{"compound": "3C-CSi", "space_group": "F-43m", "system": "Cu atom occupying a Si lattice site, 3C polytype, charge -2, spin 1/2, about C1 symmetry, nucleus: Cu with 4 C at 2.01 to 2.04 Å, part of the defect and with the most spin", "method": "r2SCAN on HSE06 geometries", "remark": "transition-metal guests' couplings missed their lab check; the orbital term is left out, and may be large", "axial ⁶³Cu hyperfine coupling b (A∥ = a + 2b) [MHz]": -77.5}
{"compound": "alpha-Al2O3", "space_group": "R-3c", "system": "Ca–Cu defect pair (Ca_Al–Cu_i), charge +2, spin 1, about C1 symmetry, nucleus: Cu with 6 O at 1.87 to 1.92 Å and 1 Al at 2.27 Å, part of the defect and with the most spin", "method": "DD-PBE0 on HSE06 geometries", "remark": "transition-metal guests' couplings missed their lab check; the orbital term is left out, and may be large", "axial ⁶³Cu hyperfine coupling b (A∥ = a + 2b) [MHz]": -9.45}
{"compound": "α-quartz O2Si", "space_group": "P3221", "system": "Zr–Cu defect pair (Zr_Si–Cu_i), charge 0, spin 1/2, about C1 symmetry, nucleus: Cu with 3 O at 2.13 to 2.44 Å and 1 Zr at 2.61 Å, part of the defect and with the most spin", "method": "r2SCAN on HSE06 geometries", "remark": "transition-metal guests' couplings missed their lab check; this charge is never the stable one; the orbital term is left out, and may be large", "axial ⁶³Cu hyperfine coupling b (A∥ = a + 2b) [MHz]": 25.7}
{"compound": "zircon-type HfO4Si", "system": "Cu atom occupying a Hf lattice site, charge -1, spin 1, about C2v symmetry, nucleus: Cu with 6 O at 1.99 to 2.18 Å, part of the defect and with the most spin", "method": "HSE06 hybrid DFT", "remark": "transition-metal guests' couplings missed their lab check; the orbital term is left out, and may be large", "axial ⁶³Cu hyperfine coupling b (A∥ = a + 2b) [MHz]": 26.0}
{"compound": "wurtzite OZn", "system": "Cu–Si defect pair (Cu_Zn–Si_Zn), charge +2, spin 1/2, about C1 symmetry, nucleus: Cu with 3 O at 1.88 to 1.89 Å, part of the defect and with the most spin", "method": "HSE06 hybrid DFT", "remark": "transition-metal guests' couplings missed their lab check; the orbital term is left out, and may be large", "axial ⁶³Cu hyperfine coupling b (A∥ = a + 2b) [MHz]": -284}
{"compound": "monoclinic HfO2", "space_group": "P21/c", "system": "N–Cu defect pair (N_O–Cu_i), charge +1, spin 1/2, on the O site with 3 Hf at a mean 2.08 Å, about C1 symmetry, nucleus: Cu with 1 N at 1.90 Å, 3 O at 1.94 to 1.95 Å and 2 Hf at 2.52 to 2.54 Å, part of the defect and with the most spin", "method": "PBEsol on HSE06 geometries", "remark": "transition-metal guests' couplings missed their lab check; the orbital term is left out, and may be large", "axial ⁶³Cu hyperfine coupling b (A∥ = a + 2b) [MHz]": -180}
{"compound": "diamond-cubic Ge", "system": "substitutional Cu, at the measured lattice, charge -1, spin 1, about C3v symmetry, nucleus: Cu with 4 Ge at 2.31 to 2.35 Å, part of the defect and with the most spin", "method": "HSE06 hybrid DFT", "remark": "transition-metal guests' couplings missed their lab check; the ground state is unsure; probably depends on the cell's size; sensitive to the k-mesh; rough, as it's sensitive to the k-mesh; the orbital term is left out, and may be large", "axial ⁶³Cu hyperfine coupling b (A∥ = a + 2b) [MHz]": -25.5}